DFT results

DD-r2SCANH with spin-orbit coupling run on Sn2Cu2Co3Hf3Sc2Sb3 in R3m finished: calculated bandgap energy = 0.77 eV
DFT-HSE06 run on CsGaSe2-mC64 in C2/c finished: calculated bandgap energy = 2.88 eV
DFT-HSE06 run on tricalcium tellurate in R-3 finished: calculated bandgap energy = 4.96 eV
DFT-HSE06 run on RbSiF5 in P21/c finished: calculated bandgap energy = 10.06 eV